First-principles data

When the (010) GeO4Sr2 surface (space group Fddd) (5.2 Å thick film) is calculated with HSE06, the IP is 6.46 eV.